When an ordered monolayer of the carboxylic acid C13H10O2 (R-COOH → RCOO* + ½ H2, R = biphenyl-4-yl) on bare Cu(111) (5.21 molecules per nm², 2 per cell) is calculated with rev-vdW-DF2 (remark: this kind of calculation missed its lab check; such tilts were far too large), the mean tilt of the tails from the surface normal is 4.5 degrees.
When an ordered monolayer of the thiol C12H23F3S (R-SH → RS* + H*, R = 12,12,12-trifluorododecyl, H* on a surface anion) on clean monoclinic HfO2(-111) (packing density 4.58 molecules/nm², 2 per supercell) is calculated with rev-vdW-DF2 (remark: this kind of calculation missed its lab check; such tilts were far too large; protons moved, so the layer isn't quite the equation's product), the mean tilt of the tails from the surface normal is 40 degrees.
We ran rev-vdW-DF2 on an ordered monolayer of the phosphonic acid C12H27O3P (R-PO(OH)2 → RPO3H* + H*, R = dodecyl, H* on a surface anion) on bare anatase TiO2(101) (3.45 molecules per nm², 2 per cell) (remark: this kind of calculation missed its lab check; such tilts were far too large) and found that its mean tilt of the tails from the surface normal is 53 degrees.